Formula & Space group & Method & Result \\
\hline
tetragonal C₁₀H₄Cl₈N₂Zn & P4₂nm & r2SCAN+rVV10 & in-plane electron effective mass m*ab 11 mₑ; me*[001] 2.0 mₑ \\
Rb2NaBiBr6 & P21/c & r2SCAN+rVV10 & electron effective mass along b 0.60 mₑ; electron effective mass at 26° from [101] 0.81 mₑ; electron effective mass at 10° from [10−1] 1.5 mₑ \\
monoclinic Na₃Y₂USe₆ & C2/m & r2SCAN+rVV10 & electron m* (∥ a) 0.38 mₑ; electron effective mass along b 0.39 mₑ; electron effective mass perpendicular to the ab plane 0.64 mₑ \\
rhombohedral Ag₂MnSnBr₆ & R-3 & r2SCAN+U+rVV10 & in-plane electron effective mass m*ab 1.1 mₑ; me*[001] 1.9 mₑ \\
monoclinic Rb₂Zn(CO₃)₂ & C2/m & r2SCAN meta-GGA & electron effective mass along b 0.44 mₑ; electron effective mass at 22° from [101] 1.6 mₑ; electron effective mass at 11° from [10−1] 2.6 mₑ \\
Ba4N2HI & R-3m & r2SCAN+rVV10 & in-plane electron effective mass m*ab 0.68 mₑ; me*[001] 1.0 mₑ \\
orthorhombic gallium monosulfide & Pnnm & r2SCAN meta-GGA & electron effective mass along b 0.50 mₑ; me*[001] 0.83 mₑ; electron m* (∥ a) 1.0 mₑ \\
monoclinic Ca₂ZrVO₆ & C2/m & r2SCAN+U & effective mass of conduction electrons along a direction inclined 3° to the reciprocal lattice vector a* 0.82 mₑ; electron effective mass along b 1.6 mₑ; effective electron mass at 3° to the c direction 1.6 mₑ \\
monoclinic KHgBr₂Cl & P2₁/m & r2SCAN+rVV10 & electron effective mass at 5° from the a axis 0.30 mₑ; electron effective mass along b 0.55 mₑ; conduction-band effective mass at 5° from the normal to the (001) plane 0.65 mₑ \\
orthorhombic SrV₃O₇ & Pmmn & r2SCAN+U & electron m* (∥ a) 5.2 mₑ; me*[001] 14 mₑ; electron effective mass along b 28 mₑ \\
trigonal KDyMgCl₆ & P-31c & r2SCAN+rVV10 & in-plane electron effective mass m*ab 2.0 mₑ; me*[001] 15 mₑ \\
hexagonal RaSr₃Mn₄O₁₂ & P-6m2 & r2SCAN+U & in-plane electron effective mass m*ab 3.8 mₑ; me*[001] 2.3 mₑ \\
orthorhombic CaY₂Se₄ & Pnma & r2SCAN+rVV10 & electron effective mass along b 0.26 mₑ; electron m* (∥ a) 0.58 mₑ; me*[001] 1.2 mₑ \\
triclinic AuSc₃O₆ & P-1 & r2SCAN meta-GGA & me* at 2° from the (010) plane normal 1.2 mₑ; effective electron mass at 18° to the c direction 2.0 mₑ; effective mass of conduction electrons along a direction inclined 18° to the reciprocal lattice vector a* 5.8 mₑ \\
orthorhombic Li₂MnCl₄ & Imma & r2SCAN+U & electron effective mass along b 0.94 mₑ; electron m* (∥ a) 6.4 mₑ \\
monoclinic Ga₄TiO₈ & C2/m & r2SCAN meta-GGA & electron effective mass along b 0.88 mₑ; effective electron mass at 9° to the c direction 3.3 mₑ; effective mass of conduction electrons along a direction inclined 9° to the reciprocal lattice vector a* 11 mₑ \\
LaNpO2I2 & P4mm & r2SCAN+rVV10 & in-plane electron effective mass m*ab 7.3 mₑ; me*[001] 3.8 mₑ \\
monoclinic K₂Mg₃S₄ & P2/c & r2SCAN+rVV10 & electron effective mass along b 0.30 mₑ; me*[001] 0.32 mₑ; me* (⊥ bc) 0.35 mₑ \\
rhombohedral Pb₃As₂Te₆ & R-3m & r2SCAN+rVV10 & in-plane electron effective mass m*ab 0.30 mₑ; me*[001] 1.7 mₑ \\
orthorhombic anhydrous calcium sulfate & Pmn2₁ & r2SCAN meta-GGA & me*[001] 0.50 mₑ; electron effective mass along b 0.51 mₑ; electron m* (∥ a) 0.54 mₑ \\
monoclinic RbBeI₃ & C2/m & r2SCAN+rVV10 & electron effective mass at 10° from [101] 0.62 mₑ; electron effective mass along b 0.73 mₑ; electron effective mass at 28° from [10−1] 0.99 mₑ \\
monoclinic (NO)(SO₃Cl) & P2₁/c & r2SCAN+rVV10 & effective electron mass at 2° to the c direction 6.9 mₑ; electron effective mass along b 32 mₑ \\
monoclinic SmTbY₂N₄ & P2/m & r2SCAN meta-GGA & electron effective mass along b 0.19 mₑ; effective electron mass m*e (∥ [10−1]) 0.19 mₑ; effective electron mass m*e (∥ [101]) 0.20 mₑ \\
Ce2Hf2O5S2 & I4/mmm & r2SCAN meta-GGA & in-plane electron effective mass m*ab 0.59 mₑ \\